compound & symmetry & system & theory & shortest H-Mo distance [Å] \\
\hline
Mo & Im-3m & substitutional-interstitial W-H pair (W on the Mo site), 108-site supercell, 3.62 Å apart, sharing 1 host neighbour, H beside 4 Mo & DFT (r2SCAN) & 1.83 \\